Calculated properties

- KCu3S2 (C2/m): DFT (r2SCAN) energy above the convex hull 23 meV per atom, cohesive energy of the solid 3.65 eV per atom, mass density 4.58 g/cm³ [lab value: density 4.46 g/cm³ (CsAg3S2 type, X-ray density, X-ray diffraction)]
- Bi8Se9 (R-3m): HSE06 with spin–orbit coupling intrinsic electrical conductivity in the a direction divided by the relaxation time at 300 K 15 ×10¹⁸ per Ω m s, intrinsic electrical conductivity in the a direction divided by the relaxation time at 600 K 20 ×10¹⁸ per Ω m s, intrinsic electrical conductivity in the a direction divided by the relaxation time at 900 K 24 ×10¹⁸ per Ω m s
- BiIn2Se4 (P4/nnc): r²SCAN and r²SCAN+rVV10 static dielectric constant ε_0 16.7
- Ba2Mn2Sb2O (P63/mmc), at 600 K: r²SCAN+rVV10 frequency at which the normalised accumulated lattice thermal conductivity for 100 nm crystallites reaches 50% 56 1/cm, frequency at which the normalised accumulated lattice thermal conductivity for 100 nm crystallites reaches 90% 94 1/cm